Task: estimate the r2SCAN+rVV10 with HSE06 band edges result for a V_{F} center in SnF4 [I4/mmm] (Wyckoff 4e, x = 0, y = 0, z = 0.25).
Answer: unpaired electrons (charge +1) 0.00, unpaired electrons (charge 0) 1 and unpaired electrons (charge -1) 0.00

Task: estimate the r2SCAN with HSE06 band edges result for H vacancy in Ca(OH)Cl [P63mc] (remark: further charges may be stable).
Answer: unpaired electrons (charge 0) 1 and unpaired electrons (charge -1) 0.00

Q: What does r2SCAN with HSE06 band edges give for S vacancy in CaAl4S7 [Pmn21] (site 4b at 0.12 0.31 0.31) (remark: further charges may be stable)?
A: The unpaired electrons (charge +2) is 0.00, the unpaired electrons (charge 0) is 0.00, the unpaired electrons (charge -1) is 1 and the unpaired electrons (charge -2) is 0.00.

Task: estimate the r2SCAN+rVV10 with HSE06 band edges result for interstitial Li in Au2(SeO3)2(SeO4) [Cmc21] (remark: further charges may be stable).
Answer: unpaired electrons (charge +1) 0.00 and unpaired electrons (charge 0) 1

Q: What does r2SCAN with HSE06 band edges give for a V_{Ge} center in Ag4HgGe2S7 [Cc] (4a position with (x, y, z) = (0.35, 0.33, 0.78)) (remark: further charges may be stable)?
A: The unpaired electrons (charge +2) is 0.00, the unpaired electrons (charge +1) is 1, the unpaired electrons (charge 0) is 0.00 and the unpaired electrons (charge -2) is 0.00.

Q: What does r2SCAN with HSE06 band edges give for a V_{O} center in KLi4NbO5 [P-1] (lattice site 2i, frac. coords [0.42, 0.71, 0.87])?
A: The unpaired electrons (charge +2) is 0.00, the unpaired electrons (charge +1) is 1, the unpaired electrons (charge 0) is 0.00 and the unpaired electrons (charge -1) is 1.

Q: What does r2SCAN with HSE06 band edges give for a Se_{B} center in ordered AgBSe0.5S1.5 [C2]?
A: The unpaired electrons (charge +1) is 0.00, the unpaired electrons (charge 0) is 1, the unpaired electrons (charge -1) is 0.00, the unpaired electrons (charge -2) is 1 and the unpaired electrons (charge -3) is 0.00.

Q: What does r2SCAN with HSE06 band edges give for a Li_{Be} center in BeGeN2 [Pna2_1] (remark: further charges may be stable)?
A: The unpaired electrons (charge 0) is 1 and the unpaired electrons (charge -1) is 0.00.